Computed values

crystal, space group, system, functional, remark, result
trigonal Zr₃S₅Te, "P3m1, No. 156", -, HSE06, -, theoretical Eg 0.00 eV
monoclinic Ca₂LuWO₆ (calcium lutetium tungsten oxide), "C2/m, No. 12", -, PET-OMAD-S (machine-learned potential), -, B0 142 GPa
trigonal RbBaSbCl₆, "P312, No. 149", -, PET-OMAD-S+D3(BJ) (machine-learned potential), doubtful: it relaxed to a cell whose proportions differ from the given one's by over 8%, elastic stiffness c44 4.27 GPa; Voigt-Reuss-Hill Poisson ratio ν_VRH 0.382; longitudinal acoustic velocity (polycrystalline average) 2.615 km/s; transverse acoustic velocity vT in polycrystalline form 1.142 km/s; θD^el 118.8 K
trigonal Ag-Cu-Al compound Ag₂CuAl₃, "P3̄m1, No. 164", in the Pd₂CuAl₃ lattice, HSE06, -, electronic density of states near the Fermi level (within about 0.2 eV) 0.290 states/eV per atom
tetragonal Ga₄AsBi₃, "I4̄2m, No. 121", -, SevenNet-0 (machine-learned potential), -, mean atomic volume 30.7 A^3/atom
orthorhombic Ba₂CaS₃ (barium calcium sulfide), "Immm, No. 71", in the Ba₂SrS₃ lattice, PBEsol, without LO-TO splitting, highest Γ-point phonon frequency 212 cm⁻¹
tetragonal K₂FeGeTe₄, "I4̄2m, No. 121", "+1% strain along the [001] axis, no transverse cell relaxation", r2SCAN, -, lowest q = 0 optical phonon frequency ν_opt (minus sign if imaginary) -261.6 cm⁻¹
Cd2Au3Si, R-3m, -, r2SCAN, -, "calculated density 12.67 g/cc; mean distance to the closest neighbouring atom 2.702 angstrom; unit-cell edge length a 5.668 angstrom; lattice parameter c 11.93 angstrom; ⟨dNN⟩ (Au site, 12-fold coordination) 2.937 angstrom"